HgGePAs (I2₁2₁2₁, No. 24) / MGGAC / calculated E_g: 0.7 eV
PdGe (R3̄m, No. 166) / PET-OMAD-S (machine-learned potential) / enthalpy of formation: -0.3 eV/atom
V₅Co (Cmmm, No. 65) / HSE06 hybrid DFT / atomic volume: 12 Å^3/atom
ordered CaBr₃.₅Cl₀.₅ (P1, No. 1) / r2SCAN meta-GGA / enthalpy of formation: -1.5 eV/atom
SrNa₂SiS₃Se (Cm, No. 8) / r2SCAN meta-GGA / isotropic aggregate V_S: 2.543 km s⁻¹ / elastic Debye temperature θ_D: 294.0 K
SrCuZn₂In (Imm2, No. 44), at the lattice parameters of SrAgZn₂In / HSEsol / average DOS within approximately ±0.2 eV of the Fermi level: 0.475 states/eV per atom
Pt₃Zn (I4/mmm, No. 139), at the lattice parameters of Ir₃Zn / r2SCAN+SOC / average DOS within approximately ±0.2 eV of the Fermi level: 0.873 states/eV per atom / avg. Fermi velocity v_F: 2.536 10⁵ m/s
AgCuHgSnS4 (I-4) / DFT (PBEsol) / atomic volume: 22 Å^3/atom